Simulation summary

reaction Ru(C2H5)Cp(CO)2(g) + CH3OH(g) → Ru(s) + 7/2 C2H4(g) + 3 CO(g) by CCSD(T) with measured sublimation enthalpies => enthalpy of reaction at 298 K 2.78 eV
a-InGaZnO4, O atom (bonded to 3 In; 3.59 Å from the defect) at an O vacancy holding one H (charge -1; as H on metal; the missing O was bonded to 2 Ga and 1 Zn; nearest metals Ga at 1.9 Å, Zn at 2.1 Å, Ga at 2.7 Å, Ga at 3.1 Å and Zn at 3.4 Å) by r²SCAN (remark: not checked against measurements; a learned potential made the glass; it may ionize in a larger cell; metals trap two of the electrons, and in HSE06 such forms are almost never as stable as charge +1; without the cell's charged background, about 0.2 eV higher per unit of positive charge; with the core hole its sign may differ) => initial-state chemical shift of the O 1s binding energy from its mean in the defect-free film -0.80 eV, O 1s binding energy shift in the initial-state approximation, relative to the same atom without the defect 0.08 eV
theta-Al2O3, aluminum monovacancy, charge +2, spin 3/2, on the Al site with 4 O at a mean 1.77 Å, about C1 symmetry, nucleus: Al with 6 O at 1.85 to 2.00 Å, 1.9 Å from the atom with the most spin, mean of 2 alike by DD-PBE0 on HSE06 geometries (remark: a lower, rearranged state exists; the state is in doubt; the ground state is unsure; the isotropic part lacks core polarization) => ²⁷Al Fermi contact coupling A_iso -7.97 MHz, axial hyperfine coupling constant b of ²⁷Al with A∥ = a + 2b 0.39 MHz
fcc rhodium (111) junction containing 12.4 boron atoms per square nanometre at the interface, stack order from bottom to top, close-packed directions parallel, twin-related electrodes by r²SCAN (remark: an idealized interface) => net areal charge of the B from Bader (QTAIM) partitioning 3.8 e/nm²